First-principles data

- ZnCoP2O7 [P21/c], (010) surface, ending in Zn over Co, from the bulk band edges: HSE06 electron affinity 2.3 eV
- Sr8Rh5 [No. 221], (111) facet, outermost layer Rh, subsurface 4 Sr and, on the other side, outermost layer 4 Sr, subsurface 4 Rh: r2SCAN mean surface energy 0.55 J/m², mean tensile surface stress averaged over directions 1.8 N/m
- Mg2TeSe [I-42d], Mg vacancy: r2SCAN+rVV10 with HSE06 band edges emission width at 300 K (electron capture at charge -1) 0.37 eV
- baghdadite (Ca3ZrSi2O9), Ho_Ca, at (0.12, 0.17, 0.09) on a 4e lattice site: HSE06 (remark: further charges may be stable; 4f levels left out) transition level above valence band (+1/0) 5.60 eV, transition level below conduction band (+1/0) 0.73 eV
- Sr2SnS4 [No. 40], V_Sn: r2SCAN+rVV10 with HSE06 band edges (remark: further charges may be stable) unpaired electrons (charge +3) 1, unpaired electrons (charge +2) 0.00, unpaired electrons (charge 0) 0.00, unpaired electrons (charge -2) 0.00, unpaired electrons (charge -3) 1, unpaired electrons (charge -4) 0.00
- CdAlAsSe [No. 160], Si_Al, at the defect's most favorable μ limit: r2SCAN+rVV10 with HSE06 band edges formation energy with Fermi level at valence band top (charge +1) -0.59 eV, formation energy with Fermi level at valence band top (charge 0) 1.40 eV, formation energy with Fermi level at valence band top (charge -1) 3.61 eV
- Sr2CuFeO3S [No. 129], (001) facet, outermost layer O, subsurface Sr, from the bulk band edges: HSE06 electron affinity 1.0 eV
- Ca3CuIrO6 [No. 15], (010) facet, outermost layer Ca2O2, subsurface Ca, from the bulk band edges: r2SCAN ionization potential 3.1 eV
- bixbyite In2O3 [Ia-3], W on In's site next to Zn on In's site: HSE06 binding energy (positive if they attract) (W_In(+3) + Zn_In(-1) → W_In–Zn_In(+2)) 1.46 eV
- LaCu2Ge2 [No. 139], neutral V_Ge, Ge-rich: r2SCAN defect formation energy 2.3 eV
- CaF2 [No. 62], Y_Ca: HSE06 transition level above valence band (+1/0) 9.33 eV, transition level below conduction band (+1/0) 0.69 eV, transition level above valence band (0/-1) 9.49 eV, transition level below conduction band (0/-1) 0.53 eV
- CsCeF5 [No. 14], (001) facet, outermost layer CsF, subsurface Cs: r2SCAN outer atoms move out from slab middle (Cs) 0.04 Å, outer atoms move out from slab middle (F) -0.52 Å
- Sc3AsTe [P21/m], (100) surface, ending in Sc over Te: r2SCAN work function 2.7 eV
- NiSi64 [No. 215], (110) facet, outermost layer NiSi16, subsurface 16 Si, from the bulk band edges: r2SCAN electron affinity 4.5 eV
- sinoite (Si2N2O), V_N–H_i center: r2SCAN (remark: v_N–H_i(0) can rearrange into a lower defect; v_N–H_i can rearrange into a lower defect) transition level above valence band (+2/0) 1.12 eV, transition level above valence band (0/-2) 4.38 eV
- Zn2SnGeP4 [No. 82], (101) facet, outermost layer Zn, subsurface P and, on the other side, outermost layer P, subsurface Zn, P and Ge: r2SCAN mean surface energy 1.08 J/m², mean tensile surface stress averaged over directions 1.2 N/m
- YAl7N8 [No. 8], (021) facet, outermost layer YAl3N4, subsurface N, from the bulk band edges: HSE06 ionization potential 4.8 eV
- AgNi(CO3)2 [No. 15], (11-1) facet, outermost layer 2 O, subsurface C: r2SCAN+U surface energy 0.4 J/m²
- AgRu2(P2O7)2 [No. 2], (001) facet, outermost layer half a layer of AgRu, subsurface O: r2SCAN moment within spheres of topmost atoms (Ru) 1.52 μB
- Zn2SnO4 [P4122], (110) surface, ending in half a plane of Zn over ZnO, from the bulk band edges: HSE06 electron affinity 3.9 eV [experiment: Zn2SnO4 (Fd-3m): electron affinity = 4.33 eV]
- ZrO2 [P42/nmc], Ca on Zr's site: DD-RSH-CAM (remark: further charges may be stable) transition level above valence band (0/-2) 2.04 eV, transition level below conduction band (0/-2) 4.62 eV
- Y3CuGeS7 [No. 173], Mg_Y: r2SCAN with HSE06 band edges (remark: further charges may be stable) transition level above valence band (0/-1) 0.63 eV, transition level below conduction band (0/-1) 2.23 eV
- orthorhombic CaSnO3, Sb_Sn: r2SCAN with HSE06 band edges (remark: further charges may be stable) unpaired electrons (charge +1) 0.00, unpaired electrons (charge 0) 1
- Rh2O3(II), V_Rh: r2SCAN with HSE06 band edges (remark: further charges may be stable) unpaired electrons (charge 0) 3, unpaired electrons (charge -1) 2, unpaired electrons (charge -2) 1, unpaired electrons (charge -3) 0.00